Calculated properties

ZrTe2 (P-3m1), sheet, 2 layers; PBE+D3(BJ); cleavage energy: 0.6 J m-2
ScAlSe3 (P3m1, No. 156), two-dimensional crystal, 1-layer slab; r²SCAN+D3(BJ); cleavage energy: 0.4 J m-2
TiS3 (P21/m), sheet, 1 layer; PET-OMAD-S+D3(BJ) (machine-learned potential); cleavage energy: 0.7 J m-2
TaAsCl (R3m, No. 160), two-dimensional crystal, 3L; rev-vdW-DF2; cleavage energy: 0.5 J m-2